Simulation summary

crystal  system  functional  remark  result
initially bare monoclinic HfO2(-111), then modified (O replaced by 2 F: 3.1 per nm²)  recoil ejection of HfF from the surface, kick along the outward normal to the group HfF as a whole with ligands that it shared with its neighbours, which has 4 Hf-O, 2 Hf-F and 1 F-Hf bonds to the surface and whose Hf lies 1.78 Å below the highest atom, 1.31 nm² cell at 0 K, one trajectory after a recoil of 16.55 eV, the departing fragment being the kicked atoms with any ligands that hung on them, less any that have broken away  r²SCAN molecular dynamics  may be off, as the trajectory didn't conserve energy well  force pulling the departing fragment back (at 150.43 fs) 4.70 eV/Å; force pulling the departing fragment back (at 206.83 fs) 0.68 eV/Å; force pulling the departing fragment back (at 281.67 fs) 1.17 eV/Å
initially bare Cu(111), then modified (added H: 1.5 per nm²)  recoil ejection of Cu from the surface, kick along the outward normal to the Cu atom, which has 9 Cu-Cu and 1 Cu-H bonds to the surface and lies 0.96 Å below the highest atom, 0.66 nm² cell at 0 K, one trajectory after a recoil of 4.851 eV, the departing fragment being the kicked atoms with any ligands that hung on them, less any that have broken away  r²SCAN molecular dynamics  -  force pulling the departing fragment back (at 13.99 fs) 0.91 eV/Å; force pulling the departing fragment back (at 27.19 fs) 1.30 eV/Å; force pulling the departing fragment back (at 42.59 fs) 1.68 eV/Å; force pulling the departing fragment back (at 60.19 fs) 1.84 eV/Å; force pulling the departing fragment back (at 82.19 fs) 1.58 eV/Å; force pulling the departing fragment back (at 108.59 fs) 0.99 eV/Å